Calculated properties

Crystal	Space group	Functional	Result
Fe2SeS	P4mm, tetragonal	r²SCAN+rVV10	minimum Fe–S interatomic distance 2.29 Å; minimum Fe–Se interatomic distance 2.42 Å
Cs3Rb2H5	C2/m, monoclinic	r²SCAN+rVV10	minimum Cs–H interatomic distance 2.81 Å; minimum Rb–H interatomic distance 3.08 Å
ZrRh5In4	P4/mmm	DFT-r2SCAN	minimum Zr–Rh interatomic distance 2.77 Å; minimum Rh–In interatomic distance 2.78 Å
Zr5Mn4Ni	P4/mmm, tetragonal	DFT-r2SCAN	minimum Zr–Ni interatomic distance 2.77 Å; minimum Zr–Mn interatomic distance 2.92 Å
CsSe2IO8	C2/m, monoclinic	DFT-r2SCAN	minimum Se–O interatomic distance 1.61 Å; minimum I–O interatomic distance 2.14 Å; minimum Cs–O interatomic distance 3.09 Å
Eu2As6O11	P1	DFT-r2SCAN	minimum As–O interatomic distance 1.68 Å; minimum Eu–O interatomic distance 2.46 Å
NaTl2AgF8	I-4m2, tetragonal	DFT-r2SCAN	minimum Tl–F interatomic distance 2.29 Å; minimum Na–F interatomic distance 2.40 Å; minimum Ag–F interatomic distance 2.46 Å
C20H18Cl4N8Pd2	P-1, triclinic	r²SCAN+rVV10	minimum C–H interatomic distance 1.07 Å; minimum C–N interatomic distance 1.33 Å; shortest C–C bond length 1.38 Å; minimum Pd–N interatomic distance 2.02 Å; minimum Pd–Cl interatomic distance 2.29 Å
K3GaSb2	Ibam, orthorhombic	r²SCAN+rVV10	minimum Ga–Sb interatomic distance 2.75 Å; minimum K–Sb interatomic distance 3.42 Å
Hf6NiSi2	P-62m, hexagonal	DFT-r2SCAN	minimum Hf–Ni interatomic distance 2.56 Å; minimum Hf–Si interatomic distance 2.83 Å
FrAtBr2	R-3m	r²SCAN+rVV10	minimum At–Br interatomic distance 2.78 Å; minimum Fr–Br interatomic distance 3.77 Å
FeNi3Rh2	C2/m, monoclinic	DFT-r2SCAN	shortest Ni–Ni bond length 2.52 Å; minimum Fe–Rh interatomic distance 2.54 Å
La2ZrTiIr2	Ibam, orthorhombic	DFT-r2SCAN	minimum Ti–Ir interatomic distance 2.57 Å; minimum Zr–Ir interatomic distance 2.70 Å; minimum La–Ir interatomic distance 2.94 Å
C4H12Cl9NW3	P-3m1	r²SCAN+rVV10	minimum H–C interatomic distance 1.09 Å; minimum N–C interatomic distance 1.50 Å; minimum W–Cl interatomic distance 2.39 Å
La8P3Se4F	R-3m, rhombohedral	r²SCAN+rVV10	minimum La–P interatomic distance 2.92 Å; minimum La–F interatomic distance 2.96 Å; minimum La–Se interatomic distance 3.04 Å
Ba3SrIn	C2/m, monoclinic	DFT-r2SCAN	minimum Ba–In interatomic distance 3.55 Å; shortest Sr–Sr bond length 4.19 Å
SrInSe2	P4/mmm, tetragonal	r²SCAN+rVV10	minimum In–Se interatomic distance 3.03 Å; minimum Sr–Se interatomic distance 3.03 Å
In4GaBi3	C2/m, monoclinic	r²SCAN+rVV10	minimum In–Ga interatomic distance 2.86 Å; minimum In–Bi interatomic distance 3.06 Å; shortest Bi–Bi bond length 3.20 Å; shortest In–In bond length 3.20 Å
Sc6CoAl2	P-62m, hexagonal	DFT-r2SCAN	minimum Sc–Co interatomic distance 2.61 Å; minimum Sc–Al interatomic distance 2.99 Å
DyCo2Ge2	I4/mmm	DFT-r2SCAN	minimum Co–Ge interatomic distance 2.32 Å; minimum Dy–Ge interatomic distance 3.10 Å
La6PdAl2	P-62m, hexagonal	DFT-r2SCAN	minimum La–Pd interatomic distance 3.00 Å; minimum La–Al interatomic distance 3.36 Å
LaMgAg4	F-43m, cubic	DFT-r2SCAN	shortest Ag–Ag bond length 2.80 Å; minimum La–Ag interatomic distance 3.31 Å; minimum Mg–Ag interatomic distance 3.31 Å
Ti3VIn2	Cmmm	DFT-r2SCAN	minimum Ti–V interatomic distance 2.80 Å; minimum Ti–In interatomic distance 2.87 Å; shortest In–In bond length 2.92 Å
Zr2Fe2Rh2GaAl	P-4m2, tetragonal	DFT-r2SCAN	minimum Rh–Al interatomic distance 2.68 Å; minimum Zr–Rh interatomic distance 2.68 Å; minimum Zr–Fe interatomic distance 2.70 Å; minimum Fe–Ga interatomic distance 2.71 Å
U2Mo3Ge4	P2_1/c, monoclinic	DFT-r2SCAN	minimum Mo–Ge interatomic distance 2.57 Å; minimum U–Ge interatomic distance 2.88 Å
Nb2AuAl	P4/mmm, tetragonal	DFT-r2SCAN	minimum Au–Al interatomic distance 2.76 Å; shortest Nb–Nb bond length 2.76 Å
PtAu2Zn	P4/mmm, tetragonal	DFT-r2SCAN	shortest Au–Au bond length 2.80 Å; minimum Pt–Zn interatomic distance 2.80 Å
LiZrIrPb	F-43m, cubic	DFT-r2SCAN	minimum Li–Pb interatomic distance 2.83 Å; minimum Li–Zr interatomic distance 2.83 Å; minimum Zr–Ir interatomic distance 2.83 Å
Sc2TiTe4	C2/m, monoclinic	r²SCAN+rVV10	minimum Ti–Te interatomic distance 2.84 Å; minimum Sc–Te interatomic distance 2.88 Å
CaMgAgSn2	I-4m2, tetragonal	DFT-r2SCAN	shortest Sn–Sn bond length 2.77 Å; minimum Ag–Sn interatomic distance 2.83 Å; minimum Mg–Sn interatomic distance 2.83 Å; minimum Ca–Sn interatomic distance 3.49 Å
Sr2AgAuO4	C2/m, monoclinic	DFT-r2SCAN	minimum Au–O interatomic distance 2.03 Å; minimum Ag–O interatomic distance 2.09 Å; minimum Sr–O interatomic distance 2.52 Å
CaY3Ag2	Pmc2_1, orthorhombic	DFT-r2SCAN	minimum Y–Ag interatomic distance 2.92 Å; minimum Ca–Ag interatomic distance 3.07 Å